DFT results

MoRu2, (0001) film, about 13 Å thick, with Ni for the outermost Ru by HSE06 hybrid DFT => work function 4.01 eV
potassium gadolinium palladium oxide KGdPdO3 in C2/m, (100) surface, 12.5 Å film by HSEsol => ionization potential 4.34 eV
calcium nickel copper silicide Ca2Ni3CuSi2 in P3m1 by PET-OMat-S (machine-learned potential) => lowest optical phonon at the zone centre (negative if imaginary) 54.93 cm⁻¹
Cu2HgSiSSe3 in Cm, (010) surface, 4.0 Å film by MS-PBEl => electron affinity 4.03 eV